threefold-coordinated Si atom bonded to two O and one Si near the interface of SiO2 on Si0.75Ge0.25(110) strained to the in-plane lattice constant of Si, 1.4 Å into the amorphous SiO2 from interface 1, total charge 0, reaction: Si-H + H2O → Si-OH + H2 by HISS (remark: one path at one site in one model; the products have a lower arrangement; not checked against measurements) => final-state energy minus the summed energies of the separate neutral passivated site and gas-phase H2O molecule -0.38 eV